Task: estimate the harmonic transition-state theory on rev-vdW-DF2 result for the reaction Hf(N(CH3)2)* → Hf(CH3NCH2)* + H* on Hf/N-terminated HfN(100) (remark: this method missed its lab check on barriers; the program warned about an electronic state; the barrier may be too low, as DFT didn't follow the whole path).
Answer: log10 of the forward rate constant in s⁻¹ (200 °C) 8.6, log10 of the forward rate constant in s⁻¹ (300 °C) 9.3, log10 of the forward rate constant in s⁻¹ (400 °C) 9.8 and log10 of the backward rate constant in s⁻¹ (300 °C, per site at unit coverages) 6.8

Q: What does ωB97M-V//PBE0-D3(BJ) give for the gas-phase reaction Ti(CH3CH(CH3)O)4 → TiH(CH3CH(CH3)O)3 + CH3C(CH3)O (remark: this method missed its lab check on main-group barriers; the saddle lies below the separated products)?
A: The activation enthalpy at 298 K (one step) is 185.0 kJ/mol.

Q: What does r2SCAN+rVV10//rev-vdW-DF2 give for the surface reaction Ti(NH)Br3_ads → Ti(NH)Br2_ads + Br_ads on TiN(100), N/Ti termination (remark: this method puts whole depositions too far uphill)?
A: The reaction energy (each species adsorbed separately) is 0.49 eV.

Q: What does PBEsol ΔSCF on r2SCAN+rVV10 geometries give for a surface Co atom (bonded to 9 Co, and to Al of the adsorbate; level with the adsorbate-free surface's top heavy atom; one of 3 alike) beside reacted AlEt3 (split into C4H10Al (on Co) and C2H5 (on Co)) on bare Co(0001) (coverage 1.19 per nm²) (remark: its lab check passed, but had no case like this; other products may be lower; about the mean of a spin-split line)?
A: The core-level Co 2p3/2 binding-energy shift (relative to the substrate's own line) is -0.14 eV.

Q: What does PBEsol on r2SCAN geometries give for In substituting for Ru at the (111) coherent twin boundary in cubic Ru in Fm-3m, no. 225 (remark: not checked against measurements; the reference site may not be converged)?
A: The segregation energy (on the site nearest the fault plane, negative if bound) is 0.381 eV and the segregation energy (on the lowest site near the fault, negative if bound) is -0.074 eV.

Task: estimate the r2SCAN+rVV10 + harmonic transition-state theory on rescaled rev-vdW-DF2 geometries and vibrations result for outward diffusion of O at the Nb(110) surface (1.6 O atoms/nm², from its most stable site up to 2.15 Å deep to that on the surface).
Answer: log10 of the rate constant in s⁻¹ (200 °C) 9.2, log10 of the rate constant in s⁻¹ (300 °C) 9.9 and log10 of the rate constant in s⁻¹ (400 °C) 10.3

Task: estimate the r2SCAN meta-GGA result for a Zn atom (bonded to 3 O; to 4 O without the defect; 1.73 Å from the defect) at an O vacancy (charge 0; the missing O was bonded to 4 Zn; nearest metals Zn at 1.6 Å, Zn at 1.7 Å, Zn at 1.7 Å, Zn at 1.9 Å and Zn at 3.7 Å) in amorphous Ga-Zn-O with Ga:Zn = 1:5 (remark: not checked against measurements; a learned potential made the glass; with the core hole its sign may differ).
Answer: initial-state Zn 1s binding-energy shift (relative to its element's mean in the defect-free film) 1.05 eV and initial-state Zn 1s binding-energy shift (relative to the same atom without the defect) 0.88 eV

Q: What does DFT-LDA give for TiO2 with a rutile-type crystal structure ((101) film clamped to the lattice of SnO2, space group Pc, the ideal rutile cell's axes, single domain at 0 K and fixed strain) (remark: the same calculation in r2SCAN+rVV10 missed its lab check; the cell is polar, so this may be a frozen ferroelectric's response; undoped rutile TiO2 comes out much too soft)?
A: The permittivity between fields of ±1 MV/cm (normal to the film) is 178, the polarization induced by 1 MV/cm (normal to the film, in the stiffer sense) is 15.09 μC/cm² and the energy density stored at 1 MV/cm (normal to the film, in the stiffer sense) is 7.23 J/cm³.

Q: What does HSE06 hybrid DFT give for Mg at the Si position next to O at the N position in beta-N4Si3 (most stable configuration of each charge state) (remark: the supercell may bias an open shell's anisotropy; a charge isn't stable at this strain; not checked against measurements)?
A: The change in formation energy at -2% biaxial strain in the (001) plane (charge +1, Fermi level at the valence band top) is 431 meV.

Task: estimate the r2SCAN with half a core hole result for an O atom (of a hydroxyl; neighbours Zn at 1.98 Å (which has 4 O), In at 2.20 Å (6 O), In at 2.46 Å (6 O); H at 0.980 Å; 0.98 Å from the defect) at interstitial H (charge +1; as a hydroxyl; nearest metals Zn at 2.4 Å, In at 2.7 Å, In at 2.9 Å, Zn at 2.9 Å and In at 2.9 Å) in amorphous InGaZnO4 (1 eV broadening, energy scale calibrated to ZnO's measured peak) (remark: such values missed their lab check; a learned potential made the glass; includes a lasting rearrangement of the glass).
Answer: onset of the O K-edge absorption (where the cross-section reaches 0.25 Mb) 533.62 eV, centroid of the O K-edge absorption (over 528 to 548 eV) 539.88 eV, peak energy of the O K-edge absorption (1st of 2 peaks) 539.4 eV and peak energy of the O K-edge absorption (2nd of 2 peaks) 547.0 eV

Q: What does scalar-relativistic r2SCAN give for an isolated pair of neutral C and Pd atoms (lowest electronic state found, head-on collision, by centre-of-mass energy) (remark: not checked against measurements)?
A: The distance of closest approach (at 1000 eV) is 0.4085 Å and the distance of closest approach (at 3000 eV) is 0.2636 Å.

Q: What does r2SCAN+rVV10//rev-vdW-DF2 give for Ni(C5H5)2(s) (P21/c molecular crystal, primitive cell of 2 formula units, disorder represented by an ordered model) (remark: the same calculation in rev-vdW-DF2 missed its lab check on differences between like compounds; melting and decomposition are ignored)?
A: The log10 of the vapor pressure in Pa (0 °C) is -1.1, the log10 of the vapor pressure in Pa (25 °C) is 0.2, the log10 of the vapor pressure in Pa (50 °C) is 1.3, the log10 of the vapor pressure in Pa (100 °C) is 3.0 and the sublimation temperature at a vapor pressure of 1 Torr is 346 K.

Q: What does r2SCAN-D4//ωB97X-D3(BJ) give for the electron-induced cleavage of a free Ti(OH)3 molecule into neutral Ti(OH)2, the OH⁺ fragment ion and 2 outgoing electrons (remark: not checked against measurements)?
A: The thermochemical threshold energy at 0 K is 18.10 eV.

Q: What does r2SCAN meta-GGA give for an O atom (bonded to 2 In and 1 Ga; 3.68 Å from the defect) at an O vacancy holding two H (charge +2; as one H on metal and a hydroxyl; the missing O was bonded to 1 In and 2 Ga; nearest metals In at 2.0 Å, Ga at 2.2 Å, Ga at 2.2 Å, Ga at 3.2 Å and In at 3.3 Å) in amorphous In-Ga-O with In:Ga = 1:1 (remark: such values missed their lab check; a learned potential made the glass; the structure isn't a minimum in HSE06)?
A: The quadrupole coupling C_Q of ¹⁷O is 4.89 MHz and the field-gradient asymmetry η is 0.26.

Task: estimate the r2SCAN+rVV10 result for a surface W atom (bonded to 10 W, and to Mo and Cl of the adsorbate; level with the adsorbate-free surface's top heavy atom; one of 2 alike) beside the adsorbed product of the step MoCl5 → MoCl4* + Cl* on bare W(110) (coverage 0.88 per nm²) (remark: the product may have lower forms).
Answer: shortest bond length W-W 2.67 Å, longest bond length W-W 3.19 Å, bond length W-Mo (to the adsorbate) 2.50 Å and bond length W-Cl (to the adsorbate) 2.52 Å

Task: estimate the rev-vdW-DF2 result for the dissociation of adsorbed PF into adsorbed F and P on the Ni-terminated δ-Ni2Si(100) surface (lattice parameters b < a < c).
Answer: F-P distance in the transition state (breaking bond) 1.95 Å, magnitude of the transition state's imaginary frequency (rigid slab) 229 cm-1, net Bader charge on the adsorbate in the transition state -0.52 e and zero-point correction to the forward barrier -0.03 eV

Task: estimate the CCSD(T)//ωB97X-D3(BJ) result for gas-phase dissociative attachment (e + Ga(NH2) → NH2 + Ga⁻) (remark: not checked against measurements; an atom's spin-orbit lowering may be too small).
Answer: thermochemical threshold energy at 0 K 3.44 eV

Task: estimate the r2SCAN+rVV10//rev-vdW-DF2 result for the reaction SiH* → H* + Si* on Sc/Si-terminated ScSi(010) (axes c < a < b) (remark: not checked against measurements; the program warned about an electronic state).
Answer: reaction energy (each species adsorbed separately) -0.24 eV

Task: estimate the r2SCAN+rVV10 result for La-substituted Al0.75Sc0.25N in the layered hexagonal phase, kept flat, with La at 8.33% cation-site occupancy (εxx = εyy = 0% referred to the wurtzite phase's (0001) plane, one SQS realization, Al32Sc12La4N48).
Answer: mean Bader charge of Al 2.50 e, mean Bader charge of La 1.73 e, mean Bader charge of Sc 1.86 e and mean Bader charge of N -2.28 e

Q: What does r2SCAN meta-GGA give for the antiphase boundary on (001) in Ni3Ga in Pm-3m (with a shift of 1/2[110]) (remark: this method missed its lab check)?
A: The fault energy is -14.6 mJ/m².

Q: What does B2GP-PLYP-D3(BJ)//ωB97X-D3(BJ) give for the gas-phase DEA reaction TeO2Cl2 + e⁻ → TeO2Cl + Cl⁻ (remark: not checked against measurements)?
A: The thermochemical threshold energy at 0 K is -1.20 eV.

Q: What does DFT (PBEsol) give for wurtzite AlN with Sr on 8.33% of the cation sites and Sn on 8.33% of the cation sites (stress-free, one quasi-random Al40Sr4Sn4N48 cell, single domain) (remark: not checked against measurements)?
A: The piezoelectric constant e33 is 1.39 C/m², the piezoelectric constant e31 is -0.57 C/m², the piezoelectric constant e15 is -0.43 C/m² and the piezoelectric constant e31,f of a clamped film is -1.07 C/m².

Task: estimate the rev-vdW-DF2 result for CH3N(C)CH2CHNC* on Al/Co-terminated CoAl(110).
Answer: net Bader charge on the adsorbate -1.27 e, work function change on adsorption (one adsorbate per 0.91 nm²) -1.21 eV and highest harmonic wavenumber of the adsorbate 3049 cm-1

Task: estimate the HSE06 hybrid DFT result for O_i in a-In-Ga-Zn-O (In:Ga:Zn = 2:3:1) (at a site where it rests at charge 0 as a peroxide ion, with O bonded to Ga at 2.11 Å, In at 2.20 Å, In at 2.54 Å, and O bonded to Ga at 2.16 Å, In at 2.17 Å, In at 2.48 Å, Fermi level at the conduction band minimum, against ½O2) (remark: a learned potential made the glass; not checked against measurements, and a related check on crystals missed; one site in one model; includes a lasting rearrangement of the glass).
Answer: formation energy (charge -2) -1.52 eV